DFT results

| Compound | Case | Method | Remark | Average back-bond ICOHP to Al before surface modification (bonds that stay intact, surface Al that receives 1 added I) [eV] | Final-state average ICOHP of the unbroken back bonds to Al of surface Al atoms having 1 added I neighbours [eV] |
|---|---|---|---|---|---|
| I-covered Al(111) at a coverage of 3.6 I atoms/nm², starting from the clean surface | in-plane supercell area: 0.83 nm2 | r2SCAN+rVV10 | from a provisional projection | -1.97 | -1.83 |